First-principles data

DFT (r2SCAN) predicts that the (100) surface plane of RuSrO3 [#11] (O termination above Sr, from the bulk band edges) has a valence band maximum below the vacuum level of 4.4 eV.